Compound  Case  Functional  Remark  lg(r/s⁻¹) per vacant site for reaction from the gas phase at 100 °C and 1 Torr  lg(r/s⁻¹) per vacant site for reaction from the gas phase at 200 °C and 1 Torr  lg(r/s⁻¹) per vacant site for reaction from the gas phase at 300 °C and 1 Torr  lg(r/s⁻¹) per vacant site for reaction from the gas phase at 400 °C and 1 Torr  log10 of the rate constant (s⁻¹) for reaction from the adsorbed state at 100 °C  log10 of the rate constant (s⁻¹) for reaction from the adsorbed state at 200 °C
α-cristobalite SiO2(101) with 4.9 single silanols per nm²  reaction O-SiH3* + AcOH → O-SiH2(OAc)* + H2 (co-reactant's ligand exchange; following O-H* + SiH3(NiPr2) → O-SiH3* + HNiPr2; the grafted Si is bonded to one O of the surface), 1.63 nm² cell  transition-state theory on HSE06-D3(BJ)//r2SCAN+rVV10 with a CCSD(T) cluster correction  r2SCAN+rVV10 missed its lab check on barriers  -7.4  -5.9  -5.0  -4.3  -6.1  -2.5